Calculated properties

| Crystal | Space group | Method | Bulk modulus [GPa] |
|---|---|---|---|
| Hf2Ta2C3Se2 | P-3m1 | r2SCAN+rVV10 | 98 |